First-principles data

Crystal & Space group & Functional & Remark & Enthalpy of formation [eV per atom] \\
\hline
orthorhombic Sc2TaMn2 & No. 65 & MACE-MPA-0 (machine-learned potential) & - & -0.07 \\
monoclinic AsSb & No. 11 & vdW-DF3-opt1 & doubtful: it includes the strain energy of another functional's geometry & 0.11 \\